{"formula": "HfZrSe2Te2", "sg": "Pm", "case": "sheet, 1 layer", "xc": "rVV10", "formation energy [eV per atom]": -0.9}
{"formula": "Cu3Co4CaO12", "sg": "Im-3", "xc": "r2SCAN", "density of states within about 0.4 eV of the Fermi level [states/eV per atom]": 0.310, "spin polarisation near the Fermi level [%]": 12.49, "largest spin moment on one atom [μB]": 1.533}
{"formula": "Ag2SnTe3", "sg": "Cc", "case": "As substituting for Te (site 3 of 3), 1 in 18", "xc": "HSE06", "substitution energy [eV]": 1.4}
{"formula": "NiAl8", "sg": "I4/mmm", "case": "neutral Ni-on-Al antisite (next to 11 Al and 1 Ni), 27-atom cell, Ni-rich", "xc": "r2SCAN", "formation energy [eV]": -0.9}
{"formula": "Mo4SSe6Te", "sg": "P3m1", "case": "Cl_Se (site 2 of 6), 1 in every 24 substituted", "xc": "HSE06+D3(BJ)", "calculated widest gap near the Fermi level [eV]": 0.921, "calculated gap between filled and empty levels [eV]": 0.000}
{"formula": "AlMn", "sg": "Pm-3m", "case": "W_Al, 6.25% W substitution", "xc": "r2SCAN", "density of states within about 0.4 eV of the Fermi level [states/eV per atom]": 0.530, "spin polarisation near the Fermi level [%]": -31.86, "net spin moment of the cell [μB]": 51.64, "largest spin moment on one atom [μB]": 3.405}
{"formula": "NaNiO2", "sg": "Pmmn", "case": "(100) surface, 4.2 Å film", "xc": "r2SCAN", "mean distance to the nearest neighbour [Å]": 1.962, "distance between the film's outermost nuclei [Å]": 3.098, "shortest distance between two atoms [Å]": 1.782}
{"formula": "Cd2Cu4Si2Te3Se5", "sg": "Cm", "xc": "PET-MAD-S 1.6 (machine-learned potential)", "shear modulus (Hill average) [GPa]": 17.21, "Young's modulus (Hill average) [GPa]": 46.42, "highest zone-centre vibration of the computed cell [cm⁻¹]": 374.9, "energy of mixing from Cu2CdSiTe4 and Cu2CdSiSe4 in the Aem2 structure [meV/atom]": 13.00, "Poisson's ratio (Hill average)": 0.348, "longitudinal speed of sound in a polycrystal [km/s]": 3.675}
{"formula": "CoFe7", "sg": "P-6m2", "case": "Mn_Fe (site 2 of 4), 3.57% Mn substitution", "xc": "r2SCAN", "remark": "doubtful: the cells may be in different spin or electronic states, so their differences needn't come from the stated change", "density of states within about 0.4 eV of the Fermi level [states/eV per atom]": 1.028}
{"formula": "InHgTlBr5Cl", "sg": "P1", "xc": "PBEsol", "formation energy [eV per atom]": -0.8}
{"formula": "Li5C9PO10", "sg": "Cm", "case": "middle pair", "xc": "SevenNet-0 (machine-learned potential)", "interaction energy of the pair (negative for attraction) [eV]": 0.337}
{"formula": "Ba5Bi2O2", "sg": "P4/mmm", "case": "Se substituting for Bi (12-fold site), 1 in 8", "xc": "r2SCAN+D3(BJ)", "remark": "doubtful: the moment doesn't fit the electron count, so bands are partly filled on this k-mesh", "net spin moment of the cell [μB]": 0.750, "largest spin moment on one atom [μB]": 0.021}
{"formula": "InNa4Br5", "sg": "I4/m", "xc": "PBEsol", "bulk modulus [GPa]": 21}
{"formula": "GaPt3Fe(1 0 0) surface", "sg": "C2/c", "case": "t_film = 6.5 Å", "xc": "r2SCAN+rVV10", "surface energy [J/m²]": 1.9}
{"formula": "Y4Ge2N", "sg": "I4/mmm", "case": "(001) surface, 7.5 Å film", "xc": "r2SCAN+rVV10", "work function [eV]": 2.7}
{"formula": "Al5NiTi", "sg": "P4/mmm", "xc": "r2SCAN", "density of states within about 0.4 eV of the Fermi level [states/eV per atom]": 0.439}
{"formula": "AuIr3Ca2Ge4", "sg": "P-4m2", "case": "neutral V_Au, 40-atom cell, chemical potentials of the pure elements", "xc": "r2SCAN", "formation energy [eV]": 0.0}
{"formula": "Rh5Pt3", "sg": "P4/mmm", "case": "(110) surface, 7.7 Å film", "xc": "optB88-vdW", "work function [eV]": 5.6}
{"formula": "Sc2N(11-20) surface", "sg": "P63mc", "case": "t_film = 6.4 Å", "xc": "r2SCAN+D3(BJ)", "work function [eV]": 3.1}
{"formula": "Nb8CN3", "sg": "P-3m1", "case": "neutral V_C, 48-atom cell, chemical potentials of the pure elements", "xc": "PET-MAD-S 1.6 (machine-learned potential)", "formation energy [eV]": 2.7}
{"formula": "NiRh3B2", "sg": "C2/m", "xc": "r2SCAN-L", "density of states within about 0.4 eV of the Fermi level [states/eV per atom]": 0.614}
{"formula": "Bi3Hf4Sc4As", "sg": "I4mm", "xc": "PET-OMAD-S (machine-learned potential)", "shear modulus (Hill average) [GPa]": 31.31, "Young's modulus (Hill average) [GPa]": 83.80, "highest zone-centre vibration of the computed cell [cm⁻¹]": 219.8, "energy of mixing from ScHfBi and ScHfAs in the P4/nmm structure [meV/atom]": 26.31, "Poisson's ratio (Hill average)": 0.338, "longitudinal speed of sound in a polycrystal [km/s]": 3.604}
{"formula": "InTi4SiC2", "sg": "P-6m2", "xc": "r2SCAN", "lattice constant a [Å]": 3.095, "lattice constant c [Å]": 13.44}
{"formula": "AgPdSrBa", "sg": "F-43m", "case": "neutral V_Sr, 32-atom cell, chemical potentials of the pure elements", "xc": "LDA", "remark": "doubtful: it includes the strain energy of another functional's geometry", "formation energy [eV]": 1.9}
{"formula": "InGaTe2", "case": "sheet", "xc": "LDA", "remark": "doubtful", "ionization potential [eV]": 5.6}
{"formula": "Fr2PoCl4Br2", "sg": "I4/mmm", "case": "neutral V_Po, 36-atom cell, chemical potentials of the pure elements", "xc": "r2SCAN", "remark": "doubtful: the cell's symmetry or starting geometry may have kept it from a lower structure", "formation energy [eV]": 7.3}
{"formula": "Ta5NbW3Ru3", "sg": "Pm", "case": "neutral Ta-on-Ru antisite (site 3 of 3), 24-atom cell", "xc": "r2SCAN+D3(BJ)", "density of states within about 0.4 eV of the Fermi level [states/eV per atom]": 0.434}
{"formula": "Zn2AuPd8(1 0 0) surface", "sg": "C2/m", "case": "t_film = 13.1 Å", "xc": "PBEsol", "density of states within about 0.2 eV of the Fermi level [states/eV per atom]": 0.944}
{"formula": "SrSiV2O8", "sg": "P-3", "xc": "r2SCAN", "remark": "doubtful", "hole mass (harmonic mean over directions) [m_e]": 1.813}
{"formula": "Al2Ga2InSb5(0 1 0) surface", "sg": "Cm", "case": "t_film = 4.4 Å", "xc": "optPBE-vdW", "remark": "doubtful: it includes the strain energy of another functional's geometry", "surface energy [J/m²]": 0.5}
{"formula": "RuNb3", "sg": "Immm", "xc": "r2SCAN", "lattice constant a [Å]": 3.221, "lattice constant b [Å]": 4.540, "lattice constant c [Å]": 9.177, "density [g/cm³]": 9.398, "mean distance to the nearest neighbour [Å]": 2.778, "shortest distance between two atoms [Å]": 2.776}
{"formula": "Mo2WNbSe8", "sg": "Imm2", "case": "neutral V_Se (site 1 of 4), 24-atom cell, chemical potentials of the pure elements", "xc": "r2SCAN+rVV10", "remark": "doubtful: the cells may differ in a second way, such as a distortion that only some of them made, so their differences needn't come from the stated change", "formation energy [eV]": 2.7}